DFT results

Task: estimate the DFT (LDA) result for I at the Te position (3-fold site) in GeBi2Te4 [R-3m] (1-in-16 replacement) (remark: doubtful: it includes the strain energy of another functional's geometry).
Answer: energy of substitution -0.14 eV

Task: estimate the PBE+D3(BJ) result for Si substituting for P in PAsO4 [Pnma] (1 in 8).
Answer: energy of substitution 0.92 eV